Simulation summary

When the (001) surface of FeCr2Se4 (C2/m) (ending in Se over Cr, from the bulk band edges) is calculated with HSE06, the surface ionization potential is 5.73 eV.

When Al2GaTe3 (C2/m) is calculated with HSE06 with spin–orbit coupling, the S (undoped, highest-σ direction, 900 K) is -55 μV K⁻¹ and the intrinsic thermopower along the third most conductive direction at 900 K is -124 μV K⁻¹.

We ran r2SCAN on Hf2Pd2GaSb (I-42d) and found that its h⁺ polaron eff. mass is 0.70 m0.

When ZnSr3 (P4/mmm) is calculated with r2SCAN, the magnetization M is 0.00 μ_B/atom.